DFT results

Meep, on r2SCAN with the gap of G₀W₀@r2SCAN predicts that half-Heusler HfCoBi (space group F-43m) (gap: G0W0, wavelength: 365, period: 100, width: 30, height: 150) has a wire-grid polarizer extinction ratio at 365 nm of 49.8 dB and a WGP transmittance at 365 nm of 58 %. r2SCAN+rVV10 predicts that Ge1 S1 (space group R-3m, No. 166) has a crystal density of 4.08 g/cc, an energy relative to the most stable decomposition products of 31 meV per atom and a cohesive energy per atom of 3.84 eV/atom. In experiments on Ge1 S1 (Pnma), the cohesive energy is 715 kJ/mol (heats of formation). In experiments on Ge1 S1 (amorphous), the density is 3.31 g/cm³ (freshly precipitated powder).